{"formula": "Ru (112̄2) grain boundary with C at interstitial site 1", "xc": "r²SCAN (on a learned potential's structure, coarse mesh)", "segregation energy normalized by the number of defects [eV]": -0.955, "grain boundary energy [J m⁻²]": 0.144}